First-principles data

Formula, System, Method, Remark, ν̃_harm of the band's lowest-wavenumber component [1/cm], Highest harmonic normal-mode frequency within the band [1/cm], Harmonic vibrational wavenumber for light polarised along the surface normal [1/cm], Harmonic frequency for in-plane polarization [1/cm]
α-cristobalite SiO2(101) with 4.9 single silanols per nm², "band of the bend of OH bonded to Si (mixed with the Si-O stretch of OH bonded to Si; 2 modes per cell) at the reacting site after the step O-H* + SiH3(NiPr2) → O-SiH3* + HNiPr2, 1.6 nm² cell", r2SCAN+rVV10, such values missed their lab check in r2SCAN+rVV10; the product may have lower forms, 863, 887, 882, 867